Computed values

W2Ag (Fmmm), -1.5% uniaxial strain along [100]
functional: DFT-PBE
maximum first-shell bond length around tungsten: 3.303 Å
average lateral strain: 0.677 %

ordered Hf0.5Zr0.5SnS4 (P3m1, No. 156), (0001) in-plane biaxial strain of +1.6%, no out-of-plane cell relaxation
functional: PBE+D3(BJ)
⟨dNN⟩: 2.579 Å
minimum first-shell distance around Hf: 2.559 Å
maximum first-shell bond length around hafnium: 2.559 Å

Hg2PCl (P3m1, No. 156)
functional: DFT-PBEsol
volume per atom: 28 A^3/atom

ordered BaTi0.5Zr0.5O3 (P4/mmm, No. 123), at p = 3 GPa
functional: DFT-PBEsol
volume per atom: 13 A^3/atom